Calculated properties

compound & space group & method & remark & ΔE_mix vs. P63/mmc SiO2 and P63/mmc SnO2 [meV/atom] \\
\hline
ordered Sn0.25Si0.75O2 & P3m1 & r2SCAN & doubtful: two programs disagree under PBEsol & 62.24 \\